Task: estimate the r2SCAN result for Fe2Pd8Sb(001) (C2/m) (11.8 Å film).
Answer: vacuum work function 4.43 eV

Q: What does PBEsol give for a tantalum-on-hafnium substitution (Ta_Hf) in a sheet of HfTiS2Se2 (1 in 6) (remark: doubtful)?
A: The vacuum work function is 5.31 eV.

Task: estimate the r2SCAN result for IrCo2Ga(110) (F-43m) (4.1 Å film).
Answer: vacuum work function 4.76 eV

Q: What does v2-sregTM give for a slab model of the (10-10) surface of HfZr2C3 (about 11 Å thick ({211} on the underlying cubic axes), with Ge for the outermost C)?
A: The vacuum work function is 4.72 eV.

Task: estimate the r2SCAN+SOC result for Au2AgInSb(11-20) (P3m1) (6.4 Å film).
Answer: vacuum work function 4.57 eV

Q: What does LDA give for Sr3InAlSi2(010) (Imm2) (11.9 Å film)?
A: The vacuum work function is 2.50 eV.

Q: What does r2SCAN give for the (11-20) surface of SrAuAs (P-6m2) (6.6 Å film)?
A: The vacuum work function is 3.59 eV.

Task: estimate the MVS result for ordered PdIn0.5Al0.5(110) (P4/mmm) (13.0 Å film) (remark: doubtful).
Answer: vacuum work function 4.62 eV

Task: estimate the AM05 result for a 2D form of WMo2O8.
Answer: vacuum work function 5.62 eV

Q: What does r2SCAN give for HfIrSn(110) (F-43m) (4.5 Å film)?
A: The vacuum work function is 4.30 eV.

Task: estimate the r2SCAN result for SrPtSb(11-20) (P-6m2) (4.5 Å film).
Answer: vacuum work function 3.82 eV

Task: estimate the LDA result for a (100) slab of neptunium diarsenide (NpAs2) (P4/nmm) (9.8 Å film).
Answer: vacuum work function 4.11 eV

Task: estimate the MS0 result for a (11-20) slab of dizirconium carbide (Zr2C) (R-3m) (6.6 Å film).
Answer: vacuum work function 3.02 eV

Q: What does HSE12 give for Au2CuSn4(001) (C2/m) (11.7 Å film)?
A: The vacuum work function is 4.34 eV.

Q: What does PBEsol give for TiCuAl(11-20) (P-6m2) (6.3 Å film)?
A: The vacuum work function is 4.43 eV.

Task: estimate the PBEsol result for Hf2IrSi2(100) (P4/mbm) (6.2 Å film).
Answer: vacuum work function 4.16 eV